Calculated properties

| crystal | system | functional | remark | reaction energy (from the separated reactants to the separated products) [eV] | reaction energy (from the separated reactants to the adsorbed products, before desorption) [eV] |
|---|---|---|---|---|---|
| amorphous SiO2 with 4.1 Si-CH3 per nm² | etch step (*O)2Si(CH3)2 + HF(g) + NH3(g) → (*O)SiF(CH3)2 + *OH + NH3(g) (HF breaking the Si-O back bond, with NH3 as the proton's relay), at the Si that starts bonded to O at 1.64, O at 1.65, C at 1.84 and C at 1.85 Å, whose 1.64 Å bond breaks, 1.45 nm² cell | RPBE//r2SCAN+rVV10 | not checked against measurements; may include the release of crowding strain; one patch of a glass that a learned potential made; one site of one small amorphous model | -0.47 | -0.63 |